First-principles data

aqueous conversion of [TiBr(OH)3(H2O)2] (distorted octahedral, singlet) to [TiBr(OH)3] (tetrahedral, singlet), balanced by liquid water / r2SCAN-D4/SMD//B3LYP-D4 with no outer waters (remark: not checked against measurements) / Gibbs energy change under standard-state conditions at 25 °C: 8.7 kJ mol⁻¹
gas-phase reaction [La(NCO)3]2 → 2 La(NCO)3 / a collision-limit estimate on r2SCAN-D4//PBE0-D3(BJ) (remark: not checked against measurements; the dimer is a loose pair) / upper limit of log10 k∞ (k∞ in s⁻¹) at 200 °C: -6.4 / upper limit of log10 k∞ (k∞ in s⁻¹) at 300 °C: -1.7 / upper limit of log10 k∞ (k∞ in s⁻¹) at 400 °C: 1.6
polar orthorhombic (Pca21) ZrO2 with Gd on 6.25% of the cation sites and compensating vacancies on 1.56% of the O sites, (001) film at +3% biaxial strain, one quasi-random Zr30Gd2O63 cell, uniform polarization reversal through the tetragonal structure / r2SCAN+rVV10 (remark: not checked against measurements; the tetragonal structure is no minimum here, so the path may pass by others) / ΔE between final and initial polarization states, E_final − E_initial, with dopants kept on their original sites: 10.3 meV per formula unit / spontaneous polarisation along c, taken as half the switched charge: 36.3 μC/cm²
Ru(0001) slab with an ordered (2×2) overlayer of O adatoms in threefold hcp positions (¼ monolayer), O atom (in CO; bonded to C) of reacted COS (split into CO (on Ru) and S (on Ru)), coverage 0.99 per nm² / RPBE ΔSCF on r2SCAN+rVV10 geometries (remark: its lab check passed, but had no case like this; other products may be lower) / O 1s core-electron binding energy (CEBE) from EF on a scale anchored to one measured line: 531.83 eV